4H-SiC, H$_{i}$-P$_{C}$ complex, quasi-cubic (k) C site, total magnetic moment 0 μB for q = +2 and 1 μB for q = +1, metastable configuration for q = +1
functional: HSE06 + one-dimensional multiphonon theory
remark: one charge is never the lowest (negative U); it has rearranged away from the named sites; the pair isn't bound at some charges; one vibration describes it poorly; from an extrapolated curve; near or past the s-wave limit, so it only shows fast capture; such values missed their lab check badly, and real capture can be far faster
σ$_{n}$(T = 300 K) for direct multiphonon capture of an electron at a defect of charge +2: 4.3e-12 cm²
σ$_{n}$(T = 150 K) for direct multiphonon capture of an electron at a defect of charge +2: 9.2e-12 cm²
σ$_{n}$(T = 450 K) for direct multiphonon capture of an electron at a defect of charge +2: 2.6e-12 cm²
nonradiative electron capture coefficient at 300 K, direct multiphonon emission, for a center initially in charge state +2: 8.5e-05 cm³/s
apparent activation energy for thermally activated electron capture, from σ$_{n}$(T) near 300 K, capture at charge +2: -0.03 eV

a-Ta$_{2}$O$_{5}$, one Ne atom
functional: rev-vdW-DF2 on r2SCAN+rVV10 geometries
remark: not checked against measurements; a learned potential made the glass; in some cells the top is approximate, as no saddle converged, or the barrier is only a lower bound for its path
median percolation barrier for permeation through 5 glass cells, each measured from the free gas: 1.58 eV
median of E$_{TS}$ − E$_{min}$ for diffusion over 5 cells (TS: highest point of the easiest path through the glass, min: lowest-energy site): 1.58 eV

aqueous-phase [Te(C$_{6}$H$_{4}$O$_{2}$)(OH)$_{2}$], seesaw, singlet, ligand bound by 2 phenolic O; ligand, in any protonation state: catecholate
functional: ωB97M-V/SMD//B3LYP-D4 with no outer waters
Te charge in Knizia's intrinsic atomic orbital scheme: 2.09 e
total IAO partial charge on catecholate: -1.11 e
mean IAO fragment charge per hydroxido ligand: -0.49 e
net atomic charge of the most positive H from IAO population analysis: 0.416 e

MgZnO2 in Pmc21, P on Zn's site, an ordered alloy, with the pure elements as reservoirs
functional: DFT-HSE06
remark: not checked against measurements
formation energy (E$_{F}$ = E$_{g}$/2): -1.37 eV
stable charge state q at midgap E$_{F}$: 3 e
defect formation energy ΔH$_{D}$,q (q = +3, E$_{F}$ = E$_{V}$): -7.17 eV